DFT results

[DD-RSH-CAM with spin-orbit coupling] defect chalcopyrite cadmium gallium selenide (space group No. 82): calculated excess of the least direct gap over the band gap by DD-RSH-CAM = 0.00 eV
[r2SCAN] CaPtSi (space group No. 62): density = 7.82 g/cm³, energy above competing phases = 61 meV/atom, cohesive energy = 5.15 eV/atom, states at Fermi level = 0.45 per eV per atom
[r2SCAN] B4F16Li3Na (space group No. 10): density = 2.53 g/cm³, energy above competing phases = 7 meV/atom, cohesive energy = 5.03 eV/atom
[the learned potential PET-MAD, at its own relaxed structure and not DFT's] Al2KPt2 (space group No. 139): volume in a learned potential, at its own relaxed structure = 20.11 Å³ per atom, formation energy in a learned potential, at its own relaxed structures = -0.691 eV per atom, energy above rivals in a learned potential, at its own relaxed structures = 193 meV per atom